Task: estimate the r2SCAN result for Y2S3 (yttrium sulfide) (space group Fddd) (-2% biaxial strain in the (001) plane).
Answer: maximum first-shell bond length around yttrium 2.757 Å and strain perpendicular to the (001) plane 1.194 %

Q: What does r2SCAN give for Y3SiN (space group Cmcm) (+0.5% biaxial strain in the (001) plane)?
A: The maximum first-shell bond length around yttrium is 2.476 Å and the strain perpendicular to the (001) plane is -0.310 %.